Crystal	Space group	Case	Method	Calculated E_gap [eV]
monoclinic Na₂KPOS₃	Cm, monoclinic	at 1.5 GPa	DD-PBE0	5.4